Simulation summary

Crystal & Space group & Functional & Remark & ΔE$_{mix}$ vs. C2/m Fr$_{2}$Li$_{3}$I$_{5}$ and C2/m Fr$_{2}$Li$_{3}$Br$_{5}$ [meV per atom] \\
\hline
Fr$_{2}$Li$_{3}$I$_{2}$Br$_{3}$ & No. 12 & SOGGA & doubtful: the cell and its end members may not have kept one structure & 3.105 \\